crystal	space group	case	functional	remark	result	experimental value
AlLa3	No. 221	-	r2SCAN+rVV10	-	ΔH_f -0.23 eV per atom	-
PtSe2	No. 166	-	HSE06+D3	-	optical dielectric constant 14.36; lowest Γ-point optical vibrational wavenumber 192 cm^-1; maximum zone-center phonon frequency with LO-TO splitting 246 cm^-1	-
IrBa3N3	No. 176	(10-11)-oriented surface	r²SCAN	-	work function Φ 1.99 eV	-
ScCuBaTeS2	No. 63	-	r²SCAN	-	average volume per atom 25.4 Å³/atom	-
Ag2BaSiTe4	No. 121	-	G0W0 with spin-orbit coupling	-	calculated band gap 0.92 eV	-
Ga7Fe16Hf6	No. 139	-	r²SCAN	the magnetic order is undecided	maximum local magnetic moment 2.74 μB; magnetisation μ_0M 0.00 T; abs((N_↑ − N_↓)/(N_↑ + N_↓)) at E_F 0.00 %; FM stabilisation energy against the most favourable competing order -2 meV per magnetic atom	-
AlPt7Sr2As3	No. 119	(1 1 6)-oriented surface	r²SCAN	-	work function Φ 4.33 eV	-
CuLi2	No. 191	-	r²SCAN	-	average volume per atom 13.6 Å³/atom	-
AlCu2Sr	No. 194	-	PBEsol	-	calculated band gap 0.00 eV	-
ZnGaAl2	P4/mmm	(201) surface	r2SCAN+rVV10	-	surface energy σ 0.97 J/m^2	-
MnO	No. 119	-	r2SCAN+U	-	ΔH_f -1.97 eV per atom	MnO (Fm-3m): formation enthalpy -384.9 kJ/mol (298 K)
Fe5Co5Al6Si4	I-4	-	r²SCAN	-	elastic shear modulus 161 GPa; Young's modulus E 391 GPa	-
Pd3RuO8	R-3m	-	r²SCAN	-	calculated band gap 0.00 eV	-
MnCrSi4	No. 22	-	r²SCAN	-	net magnetization 0.00 μB per atom	-
CdSbAs	Pna21	-	r²SCAN	-	elastic shear modulus 19 GPa; Young's modulus E 49 GPa	-
TlPO3	No. 114	(0 0 1)-oriented surface	r²SCAN	-	surface energy σ 0.14 J/m^2	-
B2O3	No. 41	-	DD-RSH-CAM	-	calculated band gap 12.63 eV	B2O3 (amorphous): optical gap 7.2 eV (UV absorption edge)
CdCu2SiTe2Se2	No. 42	-	an independent-particle absorption spectrum (r2SCAN, shifted to HSE06's gap)	-	calculated optical absorption edge minus bandgap 0.13 eV; optical anisotropy Δn (589 nm) 0.149; n at 589 nm 3.31	-
MoBO3	P6322	-	r²SCAN	-	average volume per atom 10.2 Å³/atom	-
Ti2BiNaO6	No. 146	-	r2SCANh	-	net magnetization 0.00 μB per atom	-
NaGe3N4	No. 41	-	r2SCAN+rVV10	-	D_calc 4.91 g/cm^3; formation energy with respect to competing phases 32 meV/atom; energy of cohesion 4.38 eV per atom	-
ZrHf2B4N	No. 166	spin-orbit: if heavy	the Boltzmann equation for a metal (on r2SCAN's electron-phonon coupling, with PBEsol's spin-orbit correction)	-	phonon-limited electrical resistivity at 300 K 12.60 micro-ohm cm; electrical resistivity due to phonon scattering at 300 K in the direction of highest conductivity (r²SCAN plus any spin-orbit coupling correction) 12.56 micro-ohm cm; ρ_max/ρ_min over directions (r2SCAN, SOC-corrected where applicable) 1.01; r2SCAN electron mean free path at 300 K, including any spin-orbit correction 13.5 nm; τ_Drude (300 K, r2SCAN, SOC-corrected where applicable) 15.4 fs; ρ(300 K) for 8 nm × 8 nm wire (r2SCAN, SOC-corrected where applicable) 32.2 micro-ohm cm	-
AgSr3HBrF3	No. 44	(1 0 7)-oriented surface	r²SCAN	may be polar	surface energy σ 0.42 J/m^2	-
Ti7AlKO16	No. 6	-	B3LYP	-	net magnetization 0.00 μB per atom	-